DFT results

CHCHC* fragmentation step giving CHC* + CH* on an Ir(100) slab; harmonic transition-state theory on optB88-vdW//rev-vdW-DF2 (remark: the same calculation in rev-vdW-DF2 missed its lab check on barriers); log10(kf/s⁻¹) at 200 °C: 2.7; log10(kf/s⁻¹) at 300 °C: 4.5; log10(kf/s⁻¹) at 400 °C: 5.8; log10 of the reverse reaction rate per site in s⁻¹ at unit coverages and 300 °C: -2.6
reaction Mo((CH3)3CN)2(N(CH3)2)2* → Mo((CH3)3CN)(N(CH3)2)2* + (CH3)3CN* on Mo(321) precovered with 3.0 N(CH3)2 per nm², in-plane cell area 1.67 nm²; harmonic transition-state theory on optB88-vdW//rev-vdW-DF2 (remark: the same calculation in rev-vdW-DF2 missed its lab check on clean surfaces' barriers; the program warned about an electronic state; an adsorbed state may be short-lived; the saddle has no imaginary mode on a rigid slab; may be too fast, as any rise to the separated fragments isn't counted); log10(kf/s⁻¹) at 200 °C: -12.4; log10(kf/s⁻¹) at 300 °C: -9.4; log10(kf/s⁻¹) at 400 °C: -7.3
HCOOH* → CHOH* + O* step on ruthenium(10-15) carrying 2.4 preadsorbed N,N'-dimethylacetamidinate (Me-amd) ligands per nm², 1.69 nm² cell, Me-amd: N,N'-dimethylacetamidinate; harmonic transition-state theory on rev-vdW-DF2 (remark: this method missed its lab check on clean surfaces' barriers); log10(kf/s⁻¹) at 200 °C: 6.3; log10(kf/s⁻¹) at 300 °C: 7.3; log10(kf/s⁻¹) at 400 °C: 8.1; log10 of the reverse reaction rate per site in s⁻¹ at unit coverages and 300 °C: 0.9
reaction Rh(acac)(cod)* → Rh(CH3C(O)CHC(CH2)O)(cod)* + H* on Rh(111) precovered with 23.5 B per nm², 1.57 nm² cell, acac: acetylacetonate, cod: 1,5-cyclooctadiene; harmonic transition-state theory on RPBE//rev-vdW-DF2 (remark: the surface itself rearranges; an adsorbed state may be short-lived; the layer has a lower arrangement that the search missed; the search may have missed a lower arrangement of the layer; may be too fast, as any rise to the separated fragments isn't counted); log10(kf/s⁻¹) at 200 °C: -1.1; log10(kf/s⁻¹) at 300 °C: 1.2; log10(kf/s⁻¹) at 400 °C: 2.9
formation of CH3CH(CH3)CH3* and RuCl3* from Ru(CH3CH(CH2)CH3)Cl3* and H* on the Al/Ru-terminated (110) facet of RuAl; harmonic transition-state theory on r2SCAN+rVV10//rev-vdW-DF2 (remark: the same calculation in rev-vdW-DF2 missed its lab check on barriers; the slab's lower magnetic state isn't used); log10 of the forward rate constant in site⁻¹ s⁻¹ at 200 °C and unit coverages: 1.3; log10 of the forward rate constant in site⁻¹ s⁻¹ at 300 °C and unit coverages: 3.5; log10 of the forward rate constant in site⁻¹ s⁻¹ at 400 °C and unit coverages: 5.0; log10 of the reverse reaction rate per site in s⁻¹ at unit coverages and 300 °C: 9.0